TaSiC2 (space group #160), V_Ta^0, 28-atom cell, from the pure elements by DFT-PBEsol → E_form 3.78 eV
TaRh2 (space group I41/amd), (001) surface, 12.0 Å film by optB86b-vdW → DOS near E_F (about ±0.2 eV) 0.588 states/eV per atom
Bi2Si3O9 (space group #176), Mn_Si, 1 in 6 by DFT-r2SCAN → net spin magnetic moment per cell 3 Bohr magnetons, maximum spin magnetic moment on a single atom 2.401 Bohr magnetons
SrAu6Ge (space group #166) by DFT-PBEsol → C33 123.9 GPa, C44 1.56 GPa, Poisson's ratio (Voigt–Reuss–Hill average) 0.441
(11-20) ordered Ga0.8Al0.2P0.2Sb0.8 surface (space group #160), 8.5 Å film by DFT-HSE06 → EA 3.80 eV
Ti5Ge2Si (space group #69), Bi_Si, 1 in 4 by DFT-r2SCAN → unit cell dimension a 9.401 Å, b 9.400 Å, unit-cell parameter c 11.73 Å, mean distance between the dopant and its 10 nearest neighbours 2.895 Å, relative change in volume per atom 2.400 %
ordered HfS1.5Se0.5 (space group #6), 2D slab, 2 layers by PET-OMat-S+D3(BJ) (machine-learned potential) → cleavage energy E_cl 0.42 J/m^2
(10-10) ZrNiAuAl surface (space group #164), 11.0 Å film by N12 → WF 3.57 eV